First-principles data

Calculations on the reaction H* + H* → H2(g) (recombinative desorption) at the two atoms of one dimer (Si-H and Ge-H) on H-covered pseudomorphic Si0.5Ge0.5(001)-2×1 with the in-plane lattice of Si, film strain −2.0% (2.36 nm² cell) with transition-state theory on rev-vdW-DF2//r2SCAN+rVV10 (remark: r2SCAN+rVV10 missed its lab check on barriers; a higher saddle may lie on the way; one random arrangement of the alloy; other bonds change too; the surface rearranged as it relaxed) yield a log10 of the rate constant of crossing the barrier in s⁻¹ (400 °C) of -0.8, a log10 of the rate constant of crossing the barrier in s⁻¹ (600 °C) of 2.5, a log10 of the rate constant of crossing the barrier in s⁻¹ (800 °C) of 4.6 and a log10 of the rate constant of crossing the barrier in s⁻¹ (1000 °C) of 6.0. With transition-state theory on ωB97M-V//r2SCAN+rVV10, we obtain for the reaction O-Hf(NEtMe)3* + N2H4 → O-Hf(NEtMe)2(NHNH2)* + HNEtMe (co-reactant's ligand exchange; following O-H* + Hf(NEtMe)4 → O-Hf(NEtMe)3* + HNEtMe; the grafted Hf is bonded to one O and one OH of the surface) on silanol-terminated SiO2(101) in the α-cristobalite structure, αOH = 4.9 OH/nm² (single silanols only) (1.63 nm² cell) (remark: r2SCAN+rVV10 missed its lab check on barriers; a barrierless path may exist; a higher saddle may lie on the way; a lower path may exist) a log10 of the rate constant of crossing the barrier in s⁻¹ (from the adsorbed state, 400 °C) of 3.8. With transition-state theory on ωB97M-V//r2SCAN+rVV10, we obtain for the reaction Hf-N-H* + BCl3 → Hf-N-BCl2* + HCl (next cycle's ligand exchange; following N-H* + HfCl4 → N-HfCl3* + HCl and then N-HfCl3* + NH3 → N-HfCl2(NH2)* + HCl and then N-HfCl2(NH2)* + NH3 → N-HfCl(NH2)2* + HCl and then N-HfCl(NH2)2* + NH3 → N-Hf(NH2)3* + HCl; the grafted Hf is bonded to one N and two NH2 of the surface) on β-Si3N4(0001), surface coverage 6.0 NH2 nm⁻² and 6.0 NH nm⁻² (1.50 nm² cell) (remark: r2SCAN+rVV10 missed its lab check on barriers; the products lie above the transition state) a log10 of the rate constant of crossing the barrier in s⁻¹ (from an intermediate, 100 °C) of 4.7, a log10 of the rate constant of crossing the barrier in s⁻¹ (from an intermediate, 200 °C) of 6.7, a log10 of the rate constant of crossing the barrier in s⁻¹ (from an intermediate, 300 °C) of 8.0 and a log10 of the rate constant of crossing the barrier in s⁻¹ (from an intermediate, 400 °C) of 8.9. Calculations on the reaction H* + H* → H2(g) (recombinative desorption) at the two atoms of one dimer (Ge-H and Sn-H) on otherwise Cl-terminated Ge(001)-(2×1) (2.56 nm² cell) with transition-state theory on HSE06-D3(BJ)//r2SCAN+rVV10 (remark: r2SCAN+rVV10 missed its lab check on barriers; the surface rearranged as it relaxed) yield a log10 of the rate constant of crossing the barrier in s⁻¹ (300 °C) of -1.5, a log10 of the rate constant of crossing the barrier in s⁻¹ (400 °C) of 0.7 and a log10 of the rate constant of crossing the barrier in s⁻¹ (500 °C) of 2.4. With transition-state theory on r2SCAN+rVV10, we obtain for the reaction Ge2H6(g) → GeH3* + GeH3* (dissociative adsorption; the two halves go to facing atoms of two dimer rows) at whichever two nearby dimer atoms give the lowest path (bare Si and bare Si) on clean Si(001)-(2×1) surface, εxx = εyy = +3.0% (2.51 nm² cell) (remark: this method missed its lab check on barriers; the path was followed in a higher electronic state) a log10 of the rate constant of crossing the barrier in s⁻¹ (from the adsorbed state, 800 °C) of 9.8 and a log10 of the rate constant of crossing the barrier in s⁻¹ (from the adsorbed state, 1000 °C) of 10.2. With transition-state theory on rev-vdW-DF2//r2SCAN+rVV10, we obtain for the reaction SiH2(g) + CH3* → CH2(SiH3)* (insertion in a surface bond) at a surface C atom at a step's edge on stepped 4H-SiC(0001) surface with bilayer steps, H-terminated except at the reaction site (a neighbouring C bears H, 2.62 nm² cell) (remark: not checked against measurements) a log10 of the rate constant of crossing the barrier in s⁻¹ (from the adsorbed state, 1100 °C) of 8.7, a log10 of the rate constant of crossing the barrier in s⁻¹ (from the adsorbed state, 1350 °C) of 9.3 and a log10 of the rate constant of crossing the barrier in s⁻¹ (from the adsorbed state, 1600 °C) of 9.7. Calculations on the reaction SiHCl3(g) → SiHCl2* + Cl* (dissociative adsorption) at the two atoms of one dimer (bare Si and bare Si) on otherwise hydrogen-terminated silicon (001)-(2×1) with one tin atom in the nearest equivalent top site not bonded to the reaction site (2.36 nm² cell) with transition-state theory on HSE06-D3(BJ)//r2SCAN+rVV10 (remark: r2SCAN+rVV10 missed its lab check on barriers) yield a log10 of the rate constant of crossing the barrier in s⁻¹ (from the adsorbed state, 800 °C) of 11.2 and a log10 of the rate constant of crossing the barrier in s⁻¹ (from the adsorbed state, 1000 °C) of 11.3. Calculations on the reaction HfCl4 → HfCl3* + Cl* (dissociative adsorption) on clean α-Al2O3(0001) surface (1.37 nm² cell) with transition-state theory on HSE06-D3(BJ)//r2SCAN+rVV10 (remark: r2SCAN+rVV10 missed its lab check on barriers) yield a log10 of the rate constant of crossing the barrier in s⁻¹ (from the adsorbed state, 100 °C) of 8.5, a log10 of the rate constant of crossing the barrier in s⁻¹ (from the adsorbed state, 200 °C) of 9.4, a log10 of the rate constant of crossing the barrier in s⁻¹ (from the adsorbed state, 300 °C) of 10.0 and a log10 of the rate constant of crossing the barrier in s⁻¹ (from the adsorbed state, 400 °C) of 10.5. Calculations on the reaction Si2H6(g) → Si2H5* + H* (dissociative adsorption) at the two atoms of one dimer (bare Si and bare Si) on clean Si(001)-(2×1) with one top-layer Ga neighbour that is not bonded to the reaction site, at the nearest like site (2.36 nm² cell) with transition-state theory on rev-vdW-DF2//r2SCAN+rVV10 (remark: r2SCAN+rVV10 missed its lab check on barriers) yield a log10 of the rate constant of crossing the barrier in s⁻¹ (from the adsorbed state, 800 °C) of 10.3 and a log10 of the rate constant of crossing the barrier in s⁻¹ (from the adsorbed state, 1000 °C) of 10.5. Calculations on the reaction H* + H* → H2(g) (recombinative desorption) at the two atoms of one dimer (Ge-H and Ge-H) on otherwise unpassivated Ge(001)-(2×1) (2.56 nm² cell) with transition-state theory on r2SCAN+rVV10 (remark: this method missed its lab check on barriers; a higher saddle may lie on the way; other bonds change too; the surface rearranged as it relaxed) yield a log10 of the rate constant of crossing the barrier in s⁻¹ (300 °C) of -2.9, a log10 of the rate constant of crossing the barrier in s⁻¹ (400 °C) of -0.4 and a log10 of the rate constant of crossing the barrier in s⁻¹ (500 °C) of 1.4. Calculations on the reaction NH2* → NH* + H* (decomposition of an adsorbed fragment; the group's H moves to a surface N atom that is three or more bonds from its site, and its N atom bonds to a surface Al atom that is two bonds from its site) at two bonded surface atoms (Al-NH2 and N-H) on otherwise clean AlN(10-10) surface (1.23 nm² cell) with transition-state theory on rev-vdW-DF2//r2SCAN+rVV10 (remark: r2SCAN+rVV10 missed its lab check on barriers) yield a log10 of the rate constant of crossing the barrier in s⁻¹ (from an intermediate, 1100 °C) of 8.3, a log10 of the rate constant of crossing the barrier in s⁻¹ (from an intermediate, 1350 °C) of 9.0 and a log10 of the rate constant of crossing the barrier in s⁻¹ (from an intermediate, 1600 °C) of 9.6. Calculations on the etch step *IrO2 + *O → IrO3(g) (the Ir is an adatom, and takes O from the terrace) on Ir(111) with a terrace O coverage of 3.9 nm⁻² (1.02 nm² cell) with transition-state theory on rev-vdW-DF2//r2SCAN+rVV10 (remark: not checked against measurements; a higher saddle may lie on the way; its electronic state is in doubt; the products lie above the transition state) yield a log10 of the rate constant of crossing the barrier in s⁻¹ (25 °C) of -4.2, a log10 of the rate constant of crossing the barrier in s⁻¹ (250 °C) of 3.2 and a log10 of the rate constant of crossing the barrier in s⁻¹ (600 °C) of 7.1. Calculations on the reaction Sb (second layer) + Si (top layer) → Sb (top layer) + Si (second layer) (direct exchange between the top two layers; the two bonded atoms swap places directly, with no adatom or vacancy to help) on clean Si(001)-2×1, strained by +3.0% in its plane (2.51 nm² cell) with transition-state theory on rev-vdW-DF2//r2SCAN+rVV10 (remark: not checked against measurements; a bare dimer is flat rather than buckled in some state; its electronic state is in doubt; on this stretched face a flat dimer may be lower) yield a log10 of the rate constant of crossing the barrier in s⁻¹ (400 °C) of 7.0, a log10 of the rate constant of crossing the barrier in s⁻¹ (600 °C) of 8.4, a log10 of the rate constant of crossing the barrier in s⁻¹ (800 °C) of 9.2 and a log10 of the rate constant of crossing the barrier in s⁻¹ (1000 °C) of 9.8. Calculations on the etch step *Hf + *OH + HF(g) + NH3(g) → *Hf-F + H2O(g) + NH3(g) (HF turning OH into H2O, with NH3 as the proton's relay) on aminated m-HfO2(001) (3.8 bridging NH2/nm², 3.8 bridging OH/nm²) (1.06 nm² cell) with transition-state theory on ωB97M-V//r2SCAN+rVV10 (remark: not checked against measurements; the barrier may be largely the molecule's release from another site; the products lie above the transition state; the surface is metastable, as it has a lower form) yield a log10 of the rate constant of crossing the barrier in s⁻¹ (from the adsorbed state, 25 °C) of 2.2, a log10 of the rate constant of crossing the barrier in s⁻¹ (from the adsorbed state, 250 °C) of 6.6 and a log10 of the rate constant of crossing the barrier in s⁻¹ (from the adsorbed state, 600 °C) of 9.0. With transition-state theory on RPBE//r2SCAN+rVV10, we obtain for the etch step *PtCl2 + *Cl → PtCl3(g) (the Pt is an adatom, and takes Cl from the terrace) on Pt(111) with a terrace Cl coverage of 5.6 nm⁻² (1.07 nm² cell) (remark: not checked against measurements; its electronic state is in doubt; the products lie above the transition state) a log10 of the rate constant of crossing the barrier in s⁻¹ (25 °C) of 5.2, a log10 of the rate constant of crossing the barrier in s⁻¹ (250 °C) of 8.3 and a log10 of the rate constant of crossing the barrier in s⁻¹ (600 °C) of 9.9. Calculations on the reaction As (adatom) + Ge (top layer) → As (top layer) + Ge (adatom) (an adatom's exchange into the top layer) on 2×1 reconstruction of the clean Ge(001) surface (2.56 nm² cell) with transition-state theory on HSE06-D3(BJ)//r2SCAN+rVV10 (remark: not checked against measurements; its electronic state is in doubt) yield a log10 of the rate constant of crossing the barrier in s⁻¹ (300 °C) of 4.7, a log10 of the rate constant of crossing the barrier in s⁻¹ (400 °C) of 5.8 and a log10 of the rate constant of crossing the barrier in s⁻¹ (500 °C) of 6.7. Calculations on the reaction N-TiCl3* + NH3 → N-TiCl2(NH2)* + HCl (co-reactant's ligand exchange; following N-H* + TiCl4 → N-TiCl3* + HCl; the grafted Ti is bonded to one N and two NH of the surface) on TiN(111), with a full layer of NH in the places of the next N (0.93 nm² cell) with transition-state theory on r2SCAN+rVV10 (remark: this method missed its lab check on barriers; a lower path may exist; the products lie above the transition state) yield a log10 of the rate constant of crossing the barrier in s⁻¹ (from the adsorbed state, 300 °C) of 0.0 and a log10 of the rate constant of crossing the barrier in s⁻¹ (from the adsorbed state, 400 °C) of 1.9. With transition-state theory on HSE06-D3(BJ)//r2SCAN+rVV10, we obtain for the reaction HfCl3* → HfCl2* + Cl* (further dissociation; following HfCl4 → HfCl3* + Cl*; the grafted Hf is bonded to three O of the surface) on bare amorphous InGaZnO4 (1.16 nm² cell) (remark: not checked against measurements; one patch of a glass that a learned potential made; other bonds change too) a log10 of the rate constant of crossing the barrier in s⁻¹ (100 °C) of 8.2, a log10 of the rate constant of crossing the barrier in s⁻¹ (200 °C) of 8.9, a log10 of the rate constant of crossing the barrier in s⁻¹ (300 °C) of 9.4 and a log10 of the rate constant of crossing the barrier in s⁻¹ (400 °C) of 9.8. With transition-state theory on r2SCAN+rVV10, we obtain for the reaction Mg(C5H5)2(g) + NH2* → NH(MgC5H5)* + C5H6(g) (exchange with a surface group; the two bonds swap partners) at a surface Ga atom on otherwise H-terminated Al0.25Ga0.75N(0001) (H on three top atoms in four, a neighbouring Ga bears H, 1.04 nm² cell) (remark: not checked against measurements; a higher saddle may lie on the way; one random arrangement of the alloy; the saddle covers only a later part of the step; the surface rearranged as it relaxed) a log10 of the rate constant of crossing the barrier in s⁻¹ (from the start of the path, 700 °C) of 3.7, a log10 of the rate constant of crossing the barrier in s⁻¹ (from the start of the path, 900 °C) of 5.4 and a log10 of the rate constant of crossing the barrier in s⁻¹ (from the start of the path, 1100 °C) of 6.6. With transition-state theory on RPBE//r2SCAN+rVV10, we obtain for the reaction N (adatom) + As (top layer) → N (top layer) + As (adatom) (an adatom's exchange into the top layer) on clean InAs(110) surface (1.57 nm² cell) (remark: not checked against measurements) a log10 of the rate constant of crossing the barrier in s⁻¹ (from an intermediate, 400 °C) of 5.8, a log10 of the rate constant of crossing the barrier in s⁻¹ (from an intermediate, 550 °C) of 7.0 and a log10 of the rate constant of crossing the barrier in s⁻¹ (from an intermediate, 700 °C) of 7.9. Calculations on the reaction O-H* + O-GaMe2* → (O)2GaMe* + CH4 (later ligand exchange; following O-H* + GaMe3 → O-GaMe2* + CH4; the grafted Ga is bonded to one O and one OH of the surface) on rutile SnO2(110), hydroxylated with 4.7 terminal OH/nm² and 4.7 bridging OH/nm² (1.29 nm² cell) with transition-state theory on RPBE//r2SCAN+rVV10 (remark: r2SCAN+rVV10 missed its lab check on barriers; other bonds change too; sensitive to the slab's thickness) yield a log10 of the rate constant of crossing the barrier in s⁻¹ (100 °C) of -2.8, a log10 of the rate constant of crossing the barrier in s⁻¹ (200 °C) of 0.3, a log10 of the rate constant of crossing the barrier in s⁻¹ (300 °C) of 2.4 and a log10 of the rate constant of crossing the barrier in s⁻¹ (400 °C) of 3.9. Calculations on the reaction O-H* + Si2Cl6 → O-Si(SiCl3)Cl2* + HCl (first ligand exchange; SiCl3 = trichlorosilyl) on hydroxylated β-Ga2O3(010), with 5.8 terminal OH and 5.8 bridging OH per nm² (1.37 nm² cell) with transition-state theory on HSE06-D3(BJ)//r2SCAN+rVV10 (remark: r2SCAN+rVV10 missed its lab check on barriers; a lower path may exist) yield a log10 of the rate constant of crossing the barrier in s⁻¹ (from the adsorbed state, 100 °C) of 11.3, a log10 of the rate constant of crossing the barrier in s⁻¹ (from the adsorbed state, 200 °C) of 11.6, a log10 of the rate constant of crossing the barrier in s⁻¹ (from the adsorbed state, 300 °C) of 11.7 and a log10 of the rate constant of crossing the barrier in s⁻¹ (from the adsorbed state, 400 °C) of 11.9. With transition-state theory on HSE06-D3(BJ)//r2SCAN+rVV10, we obtain for the reaction H* + H* → H2(g) (recombinative desorption) at the two atoms of one dimer (Si-H and Si-H) on H-terminated Si(001)-(2×1) with one As atom in the nearest equivalent surface site not bonded to the reaction site (no H on As, 2.36 nm² cell) (remark: r2SCAN+rVV10 missed its lab check on barriers) a log10 of the rate constant of crossing the barrier in s⁻¹ (400 °C) of -5.9, a log10 of the rate constant of crossing the barrier in s⁻¹ (600 °C) of -1.4, a log10 of the rate constant of crossing the barrier in s⁻¹ (800 °C) of 1.3 and a log10 of the rate constant of crossing the barrier in s⁻¹ (1000 °C) of 3.3. Calculations on the etch step *MoO2 + *F → MoO2F(g) (the Mo is an adatom, and takes F from the terrace) on Mo(110) with a terrace F coverage of 3.6 nm⁻² (1.12 nm² cell) with transition-state theory on r2SCAN+rVV10 (remark: not checked against measurements; a higher saddle may lie on the way; the products lie above the transition state) yield a log10 of the rate constant of crossing the barrier in s⁻¹ (25 °C) of -5.6, a log10 of the rate constant of crossing the barrier in s⁻¹ (250 °C) of 2.3 and a log10 of the rate constant of crossing the barrier in s⁻¹ (600 °C) of 6.6. Calculations on the etch step *CuCl + *Cl → CuCl2(g) (the Cu is an adatom, and takes Cl from the terrace) on Cu(100) with a terrace Cl coverage of 3.9 nm⁻² (1.01 nm² cell) with transition-state theory on r2SCAN+rVV10 (remark: not checked against measurements; a higher saddle may lie on the way; the products lie above the transition state) yield a log10 of the rate constant of crossing the barrier in s⁻¹ (25 °C) of 9.9, a log10 of the rate constant of crossing the barrier in s⁻¹ (250 °C) of 11.3 and a log10 of the rate constant of crossing the barrier in s⁻¹ (600 °C) of 12.0. Calculations on the reaction NH3(g) → NH2* + H* (dissociative adsorption; NH2 goes to the Al atom and H to the N atom) at two bonded surface atoms (bare Al and bare N) on clean GaN(10-10) (1.32 nm² cell) with transition-state theory on HSE06-D3(BJ)//r2SCAN+rVV10 (remark: r2SCAN+rVV10 missed its lab check on barriers) yield a log10 of the rate constant of crossing the barrier in s⁻¹ (from the adsorbed state, 700 °C) of 9.8, a log10 of the rate constant of crossing the barrier in s⁻¹ (from the adsorbed state, 900 °C) of 10.4 and a log10 of the rate constant of crossing the barrier in s⁻¹ (from the adsorbed state, 1100 °C) of 10.9. Calculations on the reaction H* + H* → H2(g) (recombinative desorption) at two neighbouring top atoms (Ga-H and Ga-H) on H-covered GaN(0001), with one Si atom in the nearest like top site that isn't bonded to the site (H on three top atoms in four, 1.05 nm² cell) with transition-state theory on RPBE//r2SCAN+rVV10 (remark: r2SCAN+rVV10 missed its lab check on barriers; the products lie above the transition state) yield a log10 of the rate constant of crossing the barrier in s⁻¹ (700 °C) of 4.1, a log10 of the rate constant of crossing the barrier in s⁻¹ (900 °C) of 5.8 and a log10 of the rate constant of crossing the barrier in s⁻¹ (1100 °C) of 6.9.